Compound  Symmetry  Method  Volume [Å³ per atom]
ThBiSb  Pnma  r2SCAN  31.0